Crystal	Functional	V/N [Å³/atom]
CuPt-ordered GaP₀.₅As₀.₅	MACE-MPA-0 (machine-learned potential)	22